Crystal  Symmetry  System  Method  Atomic volume [A^3/atom]
NiRhAl$_2$ intermetallic  R3m  -  PET-OMat-S (machine-learned potential)  13.8
rock-salt hafnium carbide  -  (111)-plane biaxial strain: +2%  HISS+SOC  12.8
In$_4$CN$_2$O  I$\bar{4}$2m  -  SCAN  16.0
B$_4$PAs$_2$Sb  R3m  -  r2SCAN  14.2
Ti$_3$V$_2$WRh$_3$Ga$_3$  Imm2  -  HISS  14.4
RuPtZnAl intermetallic  F$\bar{4}$3m  -  vdW-DF  14.6
silver indium aluminum selenide (Ag$_2$InAlSe$_4$)  I$\bar{4}$  -  r2SCAN  26.3
Al$_3$NP$_2$  Imm2  under 10 GPa  HSE06  15.2